Relaxed structures from a DFT study of an Al vacancy near the interface of Si3N4 on the polar faces of Al0.25Ga0.75N

They can include metastable forms and reference structures, such as a clean host or a free molecule. Learned potentials proposed many of the starting structures, and made any amorphous part.

A periodic cell (Al19Ga55H21N146Si50, charge +2, net moment 1 μB), relaxed in r2SCAN:
291
Lattice="11.4786 0 0 -0.4415 11.4701 0 -0.3003 -0.2072 23.7841" pbc="T T T"
H 7.314 10.315 0.01
N 10.218 1.189 0.469
N 0.081 6.603 0.595
N 9.185 4.391 0.674
N 6.106 5.012 0.737
N 7.006 1.964 0.778
N 3.838 2.693 0.807
N 0.755 3.504 0.82
N 10.584 9.659 0.826
N 4.308 11.056 0.769
N 8.313 7.361 0.918
N 5.25 8.043 0.858
N 1.646 0.372 0.993
N 2.123 8.807 0.952
N 7.489 10.416 0.999
Ga 2.58 4.1 1.082
N 3.131 5.783 1.063
Ga 8.762 2.483 1.208
Al 0.42 1.652 1.327
Ga 5.716 3.194 1.342
Ga 10.145 7.842 1.327
Al 9.27 10.954 1.296
Ga 6.551 0.258 1.398
Ga 3.378 0.859 1.399
Ga 10.943 4.866 1.377
Ga 7.839 5.565 1.436
Al 0.851 10.138 1.447
Al 4.837 6.278 1.508
Ga 1.803 6.97 1.533
Ga 6.986 8.624 1.529
Ga 3.923 9.302 1.492
N 8.827 2.511 3.235
N 9.273 10.947 3.22
N 0.407 1.773 3.261
N 5.694 3.335 3.315
N 10.972 4.855 3.298
N 5.098 6.43 3.287
N 10.121 7.843 3.292
N 6.543 0.217 3.356
N 3.507 0.945 3.361
N 7.881 5.535 3.359
N 6.997 8.674 3.439
N 3.913 9.319 3.421
N 0.894 10.024 3.358
N 1.802 6.98 3.657
Ga 1.705 0.421 3.925
Ga 10.101 1.224 3.944
Ga 7.057 2.004 3.911
Al 6.103 5.105 3.941
Ga 10.558 9.643 3.949
Ga 0.554 3.486 4.049
Ga 9.176 4.282 3.957
Ga 8.316 7.352 3.961
Al 5.265 8.081 3.984
Ga 7.488 10.454 3.964
Ga 4.388 11.102 4.032
Ga 4.18 2.545 4.063
Ga -0.113 6.6 4.063
Al 2.202 8.855 4.081
N 2.449 5.814 4.27
N 2.785 5.931 5.665
N 6.08 5.057 5.831
N 1.683 0.486 5.884
N 10.093 1.247 5.887
N 6.973 1.982 5.88
N 3.87 2.794 5.893
N 0.744 3.565 5.917
N 9.237 4.311 5.899
N 8.305 7.38 5.899
N 5.172 8.174 5.87
N 2.15 8.907 5.948
N 10.521 9.672 5.892
N 7.416 10.485 5.915
N -0.103 6.586 5.981
N 4.359 11.163 5.976
Ga 4.766 6.369 6.414
Al 6.543 0.236 6.537
Ga 8.749 2.513 6.524
Ga 5.681 3.298 6.545
Ga 2.531 4.083 6.489
Ga 7.851 5.583 6.496
Al 1.614 7.195 6.526
Ga 6.961 8.671 6.504
Al 3.89 9.398 6.548
Ga 3.432 0.967 6.583
Ga 0.368 1.731 6.588
Al 10.937 4.835 6.566
Ga 10.052 7.912 6.563
Ga 0.803 10.182 6.582
Ga 9.195 10.934 6.56
N 6.523 0.234 8.43
N 2.595 4.034 8.428
N 10.972 4.801 8.433
N 7.804 5.568 8.422
N 4.781 6.328 8.39
N 1.701 7.114 8.381
N 6.927 8.64 8.44
N 3.908 9.354 8.42
N 3.406 1.023 8.519
N 0.404 1.717 8.531
N 8.741 2.514 8.452
N 5.612 3.297 8.476
N 10.083 7.932 8.489
N 0.827 10.213 8.536
N 9.198 10.932 8.499
Ga 9.17 4.323 9.046
Al 6.077 5.055 9.032
Ga -0.067 6.62 9.049
Ga 8.29 7.374 9.03
Al 5.201 8.101 9.017
Ga 10.068 1.248 9.13
Ga 6.966 2.01 9.104
Al 3.881 2.778 9.1
Ga 0.827 3.534 9.145
Ga 3.002 5.836 9.086
Ga 2.142 8.882 9.131
Ga 7.412 10.421 9.096
Ga 4.302 11.153 9.083
Al 1.704 0.469 9.192
Ga 10.54 9.712 9.221
N 6.107 5.014 10.921
N 8.329 7.386 10.928
N 5.196 8.086 10.9
N 3.885 2.778 10.988
N 9.176 4.32 10.956
N 2.951 5.847 11.022
N -0.031 6.65 10.956
N 7.417 10.418 11.047
N 4.249 11.061 11.009
N 1.674 0.463 11.101
N 10.055 1.304 11.061
N 7.023 1.992 11.06
N 0.809 3.505 11.126
N 2.168 8.814 11.083
N 10.545 9.764 11.223
Ga 10.951 4.873 11.538
Ga 6.453 0.176 11.599
Al 8.771 2.586 11.591
Ga 5.652 3.241 11.632
Ga 7.839 5.626 11.592
Ga 4.768 6.279 11.562
Ga 10.084 7.908 11.617
Ga 6.968 8.601 11.569
Al 3.92 9.273 11.614
Ga 3.462 0.981 11.721
Al 0.339 1.715 11.666
Al 1.658 7.077 11.681
Ga 2.593 4.066 11.793
Ga 9.115 11.033 11.78
Ga 0.934 10.123 11.888
H 0.217 1.515 13.239
H 3.694 1.134 13.29
N 6.09 0.009 13.425
N 8.933 2.943 13.392
N 10.787 5.196 13.457
N 8.065 5.766 13.5
N 5 6.108 13.45
N 1.392 7.147 13.548
N 9.989 7.812 13.502
N 6.975 8.28 13.45
N 4.056 8.691 13.554
N 5.575 3.141 13.718
N 2.952 4.271 13.657
N 9.021 -0.009 13.803
N 1.573 9.828 13.814
H 6.55 3.391 13.929
H -0.023 4.526 13.876
Si 9.139 4.563 13.944
Si 8.391 7.411 14.011
Si 5.486 7.615 14.046
H 4.258 9.624 13.954
Si -0.215 6.835 14.122
Si 4.557 4.652 14.213
H 0.443 2.646 14.3
Si 2.382 8.337 14.318
H 9.32 10.965 14.358
Si 5.61 1.341 14.457
Si 6.955 11.175 14.487
Si 8.837 1.718 14.573
N 0.551 3.386 15.005
Si 2.174 3.889 15.122
Si 0.895 10.6 15.11
N 7.26 1.377 15.152
N 1.525 0.802 15.377
N 10.668 10.641 15.531
N 9.202 4.317 15.611
N 3.376 2.73 15.707
N 8.466 7.844 15.717
N 4.66 0.455 15.771
N 10.094 1.831 15.773
N 5.688 7.642 15.756
N 6.588 10.163 15.786
N 4.716 4.826 15.945
N -0.378 6.783 15.873
Si 10.617 3.453 16.031
N 2.808 8.037 16.006
Si -0.101 0.801 16.135
Si 3.025 1.168 16.142
H 9.039 5.107 16.22
N 1.956 5.242 16.25
Si 7.036 8.575 16.296
Si 4.372 7.918 16.749
N 1.285 10.016 16.749
Si 4.548 3.333 16.839
Si 9.809 7.574 16.751
Si 5.269 10.85 16.775
H 6.435 2.056 16.923
Si 0.507 5.741 17.007
Si 3.449 5.381 17.054
Si -0.366 10.187 17.149
Si 2.51 9.157 17.447
N 4.247 9.564 17.389
N 11.079 4.199 17.475
N 5.708 2.354 17.582
H 6.812 6.038 17.706
N 2.603 1.338 17.793
N 10.308 8.902 17.798
N -0.142 0.305 17.861
N 9.407 6.423 17.947
N 6.872 0.104 18.027
N 4.056 6.689 17.954
N 7.091 8.749 18.009
N 3.505 3.992 18.06
H 2.033 0.604 18.187
H 8.769 2.125 18.47
N 0.616 6.727 18.453
Si 7.938 5.981 18.652
Si 7.384 10.34 18.732
Si 2.673 2.721 18.789
Si 10.072 3.87 18.911
Si 5.944 1.257 18.999
N 9.643 2.19 18.989
N 8.365 4.414 19.194
Si 10.575 6.495 19.227
N 2.114 8.833 19.19
Si 10.361 0.666 19.266
N 8.987 10.651 19.368
Si 10.124 9.279 19.499
Si 6.515 8.105 19.571
Si 4.283 6.266 19.67
N 4.995 -0.076 19.804
N 1.295 3.012 19.823
Si 1.618 7.254 19.794
N 3.788 2.298 20.008
N 5.436 4.893 20.023
N 10.934 4.962 19.95
N 2.573 5.843 20.14
N 7.517 6.849 20.114
N 4.906 7.906 20.126
N 6.401 2.462 20.229
N 9.924 7.753 20.183
N 6.65 9.736 20.173
Si 7.119 4.028 20.281
N 2.151 0.295 20.361
Si 1.724 10.04 20.433
Si 1.138 4.644 20.46
N -0.018 9.868 20.465
Si 3.784 0.721 20.632
Si 4.9 3.359 20.595
Si 4.795 9.715 20.646
Si 1.133 1.572 20.888
N 10.993 0.92 20.994
H -0.378 10.68 20.979
Si 8.713 7.369 21.328
N 0.73 7.359 21.445
H 0.182 8.22 21.398
N 3.149 9.851 21.526
Si 7.271 10.073 21.767
N 8.372 0.268 22.012
N 7.363 4.313 22.024
N 0.799 4.808 22.199
N 8.226 8.738 22.191
H 7.562 0.824 22.309
N 4.086 0.905 22.322
Si 9.812 1.232 22.343
N 4.518 3.632 22.264
N 9.576 6.027 22.251
N 5.544 10.123 22.262
N 1.663 2.262 22.397
N 10.106 3.019 22.371
H 5.472 6.138 22.377
Si -0.131 6.232 22.512
Si 8.965 4.404 22.678
Si 3.445 2.374 22.84
Si 0.344 3.317 22.85
Si 5.78 4.75 22.767
Si 4.059 10.787 22.792
H 4.98 7.931 23.624
H 10.246 9.432 23.584
H 7.958 7.323 23.691
H 1.853 8.488 23.715

A periodic cell (Al19Ga55H21N146Si50, charge +1, net moment 2 μB), relaxed in r2SCAN:
291
Lattice="11.4786 0 0 -0.4415 11.4701 0 -0.3003 -0.2072 23.7841" pbc="T T T"
H 7.28 10.333 0.016
N 10.202 1.208 0.471
N 0.044 6.634 0.524
N 9.18 4.411 0.675
N 6.106 5.021 0.733
N 6.994 1.986 0.778
N 3.841 2.729 0.82
N 0.756 3.534 0.83
N 5.254 8.082 0.838
N 2.135 8.919 0.806
N 10.568 9.685 0.821
N 4.307 11.096 0.773
N 1.641 0.432 0.946
N 8.303 7.373 0.918
N 7.474 10.434 1.001
N 3.117 5.829 1.056
Ga 8.744 2.501 1.242
Ga 10.138 7.863 1.335
Al 9.255 10.973 1.313
Ga 6.541 0.285 1.424
Ga 3.365 0.908 1.44
Al 0.406 1.69 1.357
Ga 5.693 3.196 1.39
Ga 10.956 4.877 1.397
Ga 7.84 5.573 1.445
Al 4.826 6.306 1.383
Ga 1.776 7.083 1.36
Al 0.845 10.199 1.407
Ga 2.584 4.098 1.466
Ga 6.987 8.643 1.535
Ga 3.906 9.339 1.479
N 5.151 6.428 3.221
N 9.227 10.936 3.231
N 0.335 1.743 3.272
N 8.788 2.51 3.253
N 2.493 3.745 3.331
N 10.956 4.84 3.311
N 1.489 7.333 3.258
N 10.073 7.848 3.294
N 0.855 10.097 3.32
N 6.529 0.207 3.371
N 3.498 0.935 3.386
N 5.664 3.314 3.351
N 7.843 5.536 3.368
N 6.952 8.635 3.445
N 3.895 9.32 3.408
Ga 1.681 0.461 3.926
Ga 10.084 1.23 3.95
Ga 7.001 2.008 3.937
Ga 10.544 9.648 3.931
Ga 3.946 2.719 4.027
Ga 0.739 3.505 4.008
Ga 9.2 4.274 3.962
Al 6.112 5.024 3.986
Ga -0.09 6.591 4.021
Ga 8.311 7.344 3.978
Al 5.22 8.118 4.026
Al 2.149 8.908 4.024
Ga 7.462 10.442 3.973
Ga 4.353 11.137 4.04
N 1.688 0.458 5.899
N 10.09 1.22 5.901
N 6.983 1.953 5.908
N 0.757 3.534 5.942
N 9.248 4.294 5.91
N 6.104 5.033 5.861
N 8.324 7.356 5.915
N 5.185 8.126 5.895
N 2.159 8.854 5.909
N 10.531 9.648 5.884
N 7.418 10.451 5.925
N 3.898 2.736 5.951
N 2.978 5.832 6.008
N -0.048 6.553 5.954
N 4.366 11.118 5.991
Al 6.543 0.207 6.536
Ga 8.757 2.493 6.519
Ga 5.666 3.257 6.548
Ga 2.568 4.062 6.514
Al 10.976 4.798 6.542
Ga 7.865 5.554 6.501
Ga 4.739 6.303 6.495
Al 1.721 7.079 6.492
Ga 10.102 7.871 6.536
Ga 6.967 8.636 6.508
Al 3.889 9.354 6.537
Ga 9.206 10.909 6.546
Ga 3.449 0.953 6.574
Ga 0.378 1.729 6.571
Ga 0.824 10.142 6.556
N 6.532 0.208 8.442
N 10.984 4.785 8.436
N 7.822 5.546 8.439
N 1.704 7.103 8.404
N 3.916 9.32 8.426
N 3.418 0.987 8.539
N 0.41 1.69 8.543
N 8.754 2.494 8.463
N 5.628 3.276 8.508
N 2.601 3.98 8.509
N 4.833 6.31 8.492
N 10.095 7.906 8.479
N 6.938 8.62 8.453
N 0.839 10.189 8.531
N 9.207 10.909 8.499
Ga 9.192 4.305 9.033
Ga -0.049 6.601 9.034
Ga 8.306 7.353 9.015
Al 5.217 8.078 9.03
Ga 10.082 1.227 9.115
Ga 6.979 1.989 9.092
Al 3.892 2.743 9.103
Ga 0.835 3.507 9.133
Al 6.101 5.029 9.052
Ga 3.014 5.806 9.053
Ga 2.144 8.852 9.117
Ga 7.424 10.399 9.081
Ga 4.305 11.123 9.068
Al 1.712 0.447 9.177
Ga 10.553 9.686 9.187
N 8.336 7.373 10.928
N 5.205 8.079 10.925
N 3.904 2.747 11.018
N 9.186 4.305 10.959
N 6.125 4.994 10.956
N 2.96 5.825 11.046
N -0.026 6.635 10.96
N 7.43 10.401 11.046
N 4.26 11.039 11.013
N 1.683 0.447 11.11
N 10.065 1.289 11.063
N 7.037 1.969 11.07
N 0.811 3.487 11.149
N 2.174 8.796 11.091
N 10.553 9.746 11.211
Ga 10.956 4.862 11.525
Ga 4.779 6.266 11.542
Ga 6.466 0.154 11.582
Al 8.783 2.571 11.582
Ga 5.676 3.221 11.613
Ga 7.859 5.615 11.582
Ga 10.09 7.895 11.6
Ga 6.979 8.59 11.559
Al 3.921 9.259 11.605
Ga 3.475 0.946 11.716
Al 0.345 1.699 11.664
Ga 2.605 4.036 11.728
Al 1.663 7.06 11.669
Ga 9.13 11.015 11.75
Ga 0.933 10.105 11.863
H 0.221 1.531 13.247
H 3.733 1.119 13.296
N 6.108 -0.005 13.418
N 8.928 2.943 13.392
N 10.771 5.201 13.455
N 8.052 5.768 13.507
N 4.982 6.109 13.461
N 9.984 7.813 13.497
N 6.97 8.28 13.451
N 1.402 7.112 13.559
N 4.048 8.686 13.562
N 2.993 4.246 13.695
N 9.033 -0.012 13.803
N 5.591 3.135 13.751
N 1.555 9.803 13.819
H 6.576 3.37 13.932
H -0.042 4.532 13.866
Si 9.129 4.563 13.94
Si 8.387 7.414 14.01
Si 5.48 7.63 14.047
H 4.248 9.622 13.953
Si -0.227 6.834 14.117
Si 4.63 4.652 14.244
H 0.448 2.672 14.291
Si 2.378 8.329 14.323
Si 5.638 1.327 14.436
H 9.335 10.964 14.351
Si 6.972 11.166 14.479
Si 8.847 1.71 14.562
N 0.539 3.412 15.004
N 7.272 1.37 15.147
Si 0.889 10.595 15.107
Si 2.129 3.95 15.172
N 1.528 0.804 15.355
N 10.668 10.653 15.534
N 9.186 4.324 15.612
N 3.327 2.79 15.713
N 8.46 7.859 15.716
N 4.659 0.497 15.753
N 10.1 1.843 15.766
N 5.684 7.654 15.757
N 6.583 10.173 15.787
N -0.387 6.8 15.87
Si 10.6 3.468 16.035
N 4.739 4.844 15.963
N 2.804 8.043 16.014
Si -0.101 0.811 16.132
Si 3.025 1.179 16.106
H 9.029 5.123 16.212
N 1.954 5.291 16.261
Si 7.032 8.587 16.301
N 1.283 10.03 16.748
Si 9.801 7.594 16.753
Si 4.371 7.945 16.751
Si 5.273 10.877 16.774
H 6.438 2.074 16.922
Si 4.565 3.364 16.853
Si 0.486 5.774 17.017
Si 3.455 5.418 17.066
Si -0.367 10.205 17.156
N 4.237 9.595 17.371
N 11.08 4.22 17.467
Si 2.504 9.174 17.456
N 5.702 2.366 17.572
H 6.819 6.051 17.687
N 2.596 1.374 17.756
N 10.298 8.924 17.795
N -0.132 0.327 17.86
N 9.404 6.441 17.947
N 6.853 0.128 18.026
N 3.49 4.005 18.036
N 4.067 6.717 17.959
N 7.079 8.772 18.011
H 1.959 0.667 18.104
N 0.605 6.76 18.448
H 8.749 2.147 18.507
Si 7.931 5.998 18.648
Si 7.373 10.366 18.735
Si 2.67 2.733 18.791
Si 10.067 3.894 18.91
Si 5.915 1.276 19.014
N 9.651 2.213 18.972
N 8.361 4.431 19.186
Si 10.568 6.521 19.236
N 2.112 8.855 19.188
Si 10.365 0.692 19.278
N 8.98 10.681 19.354
Si 10.11 9.304 19.5
Si 6.507 8.132 19.579
Si 4.284 6.291 19.686
N 4.981 -0.063 19.803
N 1.305 3.034 19.817
Si 1.609 7.276 19.797
N 3.831 2.299 19.95
N 10.937 4.983 19.934
N 5.429 4.905 19.999
N 2.572 5.864 20.121
N 7.5 6.864 20.102
N 4.898 7.933 20.132
N 6.407 2.479 20.22
N 9.9 7.78 20.177
N 6.644 9.763 20.174
N 2.144 0.331 20.341
Si 7.123 4.042 20.285
N -0.024 9.896 20.449
Si 1.72 10.075 20.429
Si 1.132 4.66 20.47
Si 3.776 0.743 20.642
Si 4.901 3.374 20.599
Si 4.784 9.745 20.661
Si 1.128 1.6 20.905
N 10.99 0.941 20.994
H -0.385 10.708 20.968
Si 8.694 7.379 21.328
N 0.71 7.373 21.41
H 0.173 8.24 21.373
N 3.137 9.892 21.526
Si 7.264 10.103 21.775
N 8.371 0.291 22.012
N 7.359 4.317 22.018
N 4.505 3.657 22.249
N 0.789 4.838 22.184
N 9.549 6.031 22.208
N 8.204 8.752 22.177
N 4.076 0.953 22.317
N 5.531 10.159 22.259
H 7.569 0.834 22.359
Si 9.81 1.262 22.378
N 1.672 2.303 22.387
N 10.117 3.042 22.37
H 5.482 6.136 22.372
Si -0.163 6.247 22.497
Si 8.964 4.406 22.686
Si 5.781 4.746 22.774
Si 4.052 10.843 22.81
Si 3.427 2.42 22.889
Si 0.374 3.356 22.893
H 4.999 7.998 23.608
H 1.915 8.712 23.57
H 10.215 9.452 23.58
H 7.942 7.319 23.691

A periodic cell (Al19Ga55H21N146Si50, charge -1, net moment 2 μB), relaxed in r2SCAN:
291
Lattice="11.4786 0 0 -0.4415 11.4701 0 -0.3003 -0.2072 23.7841" pbc="T T T"
H 7.294 10.306 0.02
N 10.205 1.202 0.471
N 0.035 6.634 0.518
N 9.173 4.413 0.679
N 6.095 5.019 0.747
N 6.999 1.981 0.776
N 3.844 2.723 0.821
N 0.749 3.529 0.827
N 2.136 8.919 0.804
N 10.571 9.682 0.824
N 4.31 11.093 0.775
N 1.646 0.428 0.949
N 3.108 5.821 0.948
N 8.298 7.37 0.925
N 5.241 8.065 0.859
N 7.477 10.421 1.006
Ga 8.745 2.504 1.248
Ga 1.794 7.066 1.336
Ga 10.134 7.858 1.338
Al 9.256 10.968 1.318
Ga 6.549 0.28 1.426
Ga 3.371 0.908 1.446
Al 0.412 1.688 1.358
Ga 5.699 3.198 1.397
Ga 10.954 4.877 1.397
Al 0.852 10.194 1.413
Ga 2.592 4.12 1.45
Ga 7.82 5.573 1.466
Al 4.785 6.293 1.501
Ga 3.911 9.33 1.488
Ga 6.968 8.626 1.557
N 1.498 7.332 3.236
N 9.243 10.943 3.232
N 0.348 1.744 3.274
N 8.803 2.508 3.255
N 2.507 3.749 3.312
N 10.977 4.839 3.311
N 5.099 6.413 3.272
N 10.082 7.848 3.296
N 0.868 10.096 3.325
N 6.542 0.217 3.373
N 3.511 0.942 3.39
N 5.685 3.322 3.354
N 7.882 5.522 3.38
N 3.912 9.326 3.413
N 6.975 8.663 3.461
Ga 1.696 0.462 3.925
Ga 7.009 2.021 3.937
Ga 10.555 9.646 3.929
Ga 10.098 1.233 3.95
Ga 3.963 2.739 4.016
Ga 0.762 3.509 4
Ga 9.217 4.277 3.962
Al 6.092 5.088 3.959
Ga -0.074 6.593 4.012
Ga 8.305 7.341 3.972
Al 5.233 8.051 3.999
Al 2.17 8.896 4.015
Ga 7.473 10.447 3.974
Ga 4.367 11.132 4.036
N 1.698 0.462 5.899
N 10.1 1.224 5.904
N 6.994 1.958 5.91
N 3.906 2.742 5.945
N 0.767 3.536 5.938
N 9.263 4.295 5.916
N 6.117 5.036 5.858
N 8.332 7.36 5.915
N 5.195 8.134 5.892
N 2.167 8.856 5.904
N 10.54 9.652 5.885
N 7.428 10.461 5.931
N 2.971 5.833 6.045
N -0.042 6.558 5.95
N 4.376 11.125 5.991
Al 6.552 0.214 6.535
Ga 8.766 2.499 6.52
Ga 5.676 3.27 6.538
Ga 2.576 4.065 6.519
Al 10.988 4.802 6.54
Ga 7.869 5.556 6.493
Ga 4.744 6.306 6.466
Al 1.726 7.084 6.498
Ga 10.106 7.874 6.532
Ga 6.969 8.64 6.497
Al 3.902 9.355 6.526
Ga 9.214 10.914 6.547
Ga 3.461 0.961 6.568
Ga 0.388 1.735 6.569
Ga 0.836 10.145 6.552
N 6.538 0.216 8.443
N 10.993 4.792 8.435
N 7.831 5.552 8.437
N 1.703 7.12 8.407
N 3.921 9.329 8.42
N 3.425 0.996 8.535
N 0.416 1.697 8.543
N 8.76 2.501 8.465
N 5.633 3.282 8.502
N 2.606 3.983 8.51
N 4.841 6.318 8.482
N 10.1 7.914 8.478
N 6.946 8.628 8.451
N 0.845 10.199 8.53
N 9.213 10.915 8.502
Ga 9.199 4.313 9.032
Al 6.105 5.038 9.045
Ga 3.022 5.816 9.043
Ga -0.044 6.609 9.036
Ga 8.31 7.36 9.012
Al 5.222 8.082 9.023
Ga 10.088 1.234 9.115
Ga 6.981 1.999 9.094
Al 3.899 2.754 9.108
Ga 0.846 3.515 9.142
Ga 2.151 8.862 9.118
Ga 7.428 10.405 9.081
Ga 4.31 11.13 9.065
Al 1.72 0.456 9.176
Ga 10.56 9.692 9.189
N 6.13 5.001 10.947
N 8.341 7.381 10.926
N 5.21 8.091 10.918
N 3.906 2.761 11.013
N 9.192 4.313 10.959
N 2.961 5.843 11.023
N -0.024 6.644 10.961
N 7.432 10.41 11.048
N 4.263 11.05 11.011
N 1.692 0.458 11.11
N 10.069 1.295 11.063
N 7.041 1.979 11.07
N 0.813 3.494 11.147
N 2.179 8.811 11.09
N 10.559 9.756 11.215
Ga 10.964 4.867 11.528
Ga 4.776 6.272 11.54
Ga 6.467 0.165 11.587
Al 8.786 2.579 11.581
Ga 5.673 3.232 11.629
Ga 7.858 5.621 11.581
Ga 10.095 7.902 11.603
Ga 6.98 8.596 11.56
Al 3.928 9.268 11.605
Ga 3.484 0.971 11.714
Al 0.351 1.708 11.663
Al 1.671 7.069 11.668
Ga 2.604 4.065 11.771
Ga 9.13 11.024 11.754
Ga 0.943 10.118 11.87
H 0.219 1.504 13.24
H 3.768 1.136 13.302
N 6.089 -0.003 13.418
N 8.938 2.946 13.39
N 5 6.112 13.447
N 10.787 5.204 13.458
N 8.07 5.773 13.501
N 1.391 7.151 13.547
N 9.987 7.821 13.499
N 6.975 8.284 13.451
N 4.054 8.694 13.559
N 5.571 3.145 13.726
N 2.947 4.277 13.653
N 9.015 -0.002 13.807
N 1.571 9.832 13.821
H 6.542 3.392 13.949
H -0.021 4.537 13.873
Si 9.142 4.567 13.936
Si 8.39 7.417 14.006
Si 5.484 7.618 14.038
H 4.258 9.628 13.951
Si -0.217 6.844 14.114
Si 4.55 4.659 14.204
H 0.436 2.649 14.29
Si 2.379 8.343 14.314
Si 5.582 1.337 14.43
H 9.314 10.972 14.356
Si 6.949 11.185 14.484
Si 8.828 1.721 14.566
N 0.545 3.386 15.002
N 7.245 1.385 15.137
Si 2.167 3.899 15.113
Si 0.889 10.602 15.112
N 1.517 0.805 15.375
N 10.663 10.647 15.535
N 9.196 4.321 15.605
N 3.362 2.737 15.703
N 8.459 7.859 15.715
N 4.647 0.459 15.767
N 10.085 1.836 15.771
N 5.683 7.655 15.752
N 6.581 10.178 15.788
N 4.702 4.837 15.938
N -0.388 6.796 15.868
Si 10.61 3.457 16.025
N 2.8 8.046 16.006
Si -0.109 0.808 16.135
Si 3.015 1.176 16.139
H 9.042 5.117 16.21
N 1.943 5.254 16.241
Si 7.029 8.589 16.294
Si 9.801 7.587 16.749
Si 4.365 7.928 16.745
Si 4.532 3.346 16.831
N 1.279 10.024 16.754
Si 5.261 10.865 16.776
H 6.415 2.065 16.913
Si 3.437 5.395 17.048
Si 0.495 5.753 17.002
Si -0.372 10.201 17.156
N 4.239 9.575 17.384
N 11.07 4.209 17.465
Si 2.503 9.164 17.453
N 5.69 2.367 17.571
H 6.81 6.047 17.685
N 2.585 1.352 17.786
N 10.294 8.918 17.795
N -0.151 0.318 17.862
N 9.396 6.435 17.941
N 4.049 6.702 17.948
N 6.847 0.124 18.028
N 3.486 4.005 18.047
N 7.078 8.77 18.007
H 2.029 0.616 18.193
N 0.603 6.748 18.439
H 8.74 2.139 18.506
Si 7.924 5.993 18.646
Si 7.365 10.363 18.734
Si 2.666 2.733 18.787
Si 10.057 3.887 18.904
Si 5.906 1.281 19.004
N 9.639 2.207 18.977
N 8.351 4.428 19.188
Si 10.565 6.513 19.225
N 2.103 8.848 19.189
Si 10.357 0.686 19.28
N 8.972 10.673 19.36
Si 10.104 9.297 19.499
Si 6.497 8.128 19.572
Si 4.272 6.278 19.671
N 4.971 -0.063 19.802
N 1.294 3.028 19.818
Si 1.601 7.267 19.793
N 10.927 4.977 19.927
N 3.814 2.301 19.965
N 5.423 4.904 20
N 2.562 5.859 20.124
N 7.494 6.863 20.097
N 4.889 7.926 20.122
N 6.396 2.478 20.221
N 9.895 7.771 20.17
N 6.635 9.757 20.172
Si 7.11 4.043 20.291
N 2.137 0.321 20.36
Si 1.715 10.065 20.435
Si 1.122 4.653 20.467
N -0.032 9.89 20.452
Si 3.77 0.743 20.646
Si 4.89 3.375 20.601
Si 4.777 9.742 20.657
Si 1.123 1.597 20.908
N 10.984 0.936 20.996
H -0.391 10.705 20.966
Si 8.689 7.373 21.323
N 0.7 7.366 21.407
H 0.161 8.232 21.369
N 3.134 9.882 21.529
Si 7.257 10.099 21.773
N 8.365 0.287 22.015
N 7.347 4.317 22.024
N 0.77 4.83 22.176
N 9.538 6.026 22.204
N 8.204 8.751 22.167
N 4.072 0.947 22.32
N 4.5 3.655 22.251
N 5.527 10.157 22.254
H 7.566 0.824 22.375
Si 9.805 1.259 22.383
N 1.666 2.299 22.389
N 10.104 3.037 22.37
H 5.477 6.137 22.373
Si -0.172 6.241 22.497
Si 8.95 4.404 22.692
Si 5.764 4.752 22.795
Si 4.05 10.837 22.815
Si 3.426 2.418 22.893
Si 0.366 3.351 22.895
H 4.974 7.947 23.626
H 1.926 8.72 23.569
H 10.222 9.45 23.584
H 7.93 7.31 23.699
